- tetragonal W2MoNi (P4/mmm): HSE calculated band gap 0.00 eV